formula  space group  system  method  result
Nb₃SiC  #63  -  DFT-PBEsol  phonon-limited resistivity at 300 K along the best direction 21.18 μΩ cm; ratio of the highest to the lowest resistivity by direction 2.69; phonon-limited resistivity at 77 K by Ziman's formula 3.77 μΩ cm; rise of the phonon-limited resistivity with temperature at 300 K 0.407 % per K; Drude lifetime of the electrons at 300 K 10.6 fs; plasma energy in PBEsol 3.62 eV
titanium aluminum carbide Ti₃Al₃C  #227  -  DFT-PBEsol  phonon-limited resistivity at 300 K along the best direction 122.08 μΩ cm; ratio of the highest to the lowest resistivity by direction 1.00; phonon-limited resistivity at 77 K by Ziman's formula 12.49 μΩ cm; rise of the phonon-limited resistivity with temperature at 300 K 0.402 % per K; Drude lifetime of the electrons at 300 K 8.9 fs; plasma energy in PBEsol 2.12 eV
HfRh2  Pnma  -  DFT-r2SCAN  phonon-limited resistivity at 300 K along the best direction 42.79 μΩ cm; ratio of the highest to the lowest resistivity by direction 1.67; phonon-limited resistivity at 77 K by Ziman's formula in r2SCAN 9.68 μΩ cm; rise of the phonon-limited resistivity with temperature at 300 K in r2SCAN 0.354 % per K; Drude lifetime of the electrons at 300 K in r2SCAN 15.2 fs; plasma energy in r2SCAN 2.42 eV
niobium copper silicide NbCuSi₂  #129  -  DFT-PBEsol  phonon-limited resistivity at 300 K along the best direction 21.71 μΩ cm; ratio of the highest to the lowest resistivity by direction 1.29; phonon-limited resistivity at 77 K by Ziman's formula 2.00 μΩ cm; rise of the phonon-limited resistivity with temperature at 300 K 0.427 % per K; Drude lifetime of the electrons at 300 K 37.5 fs; plasma energy in PBEsol 2.26 eV
NbCu  Cmcm  -  DFT-r2SCAN  phonon-limited resistivity at 300 K along the best direction 18.53 μΩ cm
Bi4Sb3Te  Pm  -  DFT-PBEsol  phonon-limited resistivity at 300 K along the best direction 21.07 μΩ cm; ratio of the highest to the lowest resistivity by direction 1.92; phonon-limited resistivity at 77 K by Ziman's formula 6.26 μΩ cm; rise of the phonon-limited resistivity with temperature at 300 K 0.339 % per K; Drude lifetime of the electrons at 300 K 4.5 fs; plasma energy in PBEsol 6.28 eV
barium palladium phosphide BaPd₂P₂  #139  -  DFT-PBEsol  phonon-limited resistivity at 300 K along the best direction 21.33 μΩ cm; ratio of the highest to the lowest resistivity by direction 2.20; phonon-limited resistivity at 77 K by Ziman's formula 6.89 μΩ cm; rise of the phonon-limited resistivity with temperature at 300 K 0.349 % per K; Drude lifetime of the electrons at 300 K 6.5 fs; plasma energy in PBEsol 4.72 eV
La-Pt compound La₇Pt₅  #12  -  DFT-r2SCAN  phonon-limited resistivity at 300 K along the best direction 103.40 μΩ cm
MgZr5Ru6  P-3m1  spin-orbit: if heavy  DFT-r2SCAN  phonon-limited resistivity at 300 K along the best direction 7.62 μΩ cm; ratio of the highest to the lowest resistivity by direction 1.18; phonon-limited resistivity at 77 K by Ziman's formula in r2SCAN, with any correction for spin-orbit coupling 1.13 μΩ cm; rise of the phonon-limited resistivity with temperature at 300 K in r2SCAN, with any correction for spin-orbit coupling 0.368 % per K; Drude lifetime of the electrons at 300 K in r2SCAN, with any correction for spin-orbit coupling 31.5 fs; plasma energy in r2SCAN, with any correction for spin-orbit coupling 4.40 eV
Fe8Al  R-3  -  DFT-PBEsol  phonon-limited resistivity at 300 K along the best direction 16.41 μΩ cm; mean spin polarisation of a current that phonons alone scatter 58 %; size of the mean spin polarisation of a current that phonons alone scatter 58 %; largest spin polarisation along any direction of a current that phonons alone scatter 64 %
scandium titanium nitride Sc₂TiN₃  #164  -  DFT-PBEsol  phonon-limited resistivity at 300 K along the best direction 15.76 μΩ cm; ratio of the highest to the lowest resistivity by direction 1.92; phonon-limited resistivity at 77 K by Ziman's formula 0.89 μΩ cm; rise of the phonon-limited resistivity with temperature at 300 K 0.491 % per K; Drude lifetime of the electrons at 300 K 12.8 fs; plasma energy in PBEsol 4.52 eV
alpha-ThSi2-type LaSi₂  #141  -  DFT-PBEsol  phonon-limited resistivity at 300 K along the best direction 19.27 μΩ cm; ratio of the highest to the lowest resistivity by direction 1.07; phonon-limited resistivity at 77 K by Ziman's formula 2.60 μΩ cm; rise of the phonon-limited resistivity with temperature at 300 K 0.385 % per K; Drude lifetime of the electrons at 300 K 8.6 fs; plasma energy in PBEsol 5.32 eV